First-principles data

Within r²SCAN, O6PtSr2Te (space group C2/m) (remark: doubtful: two programs disagree under PBEsol) is found to have a hole mass (harmonic mean over directions) of 2.946 m_e.